{"formula": "Ir6Ge", "sg": "C2/m", "xc": "r²SCAN", "E_f [eV atom⁻¹]": -0.03}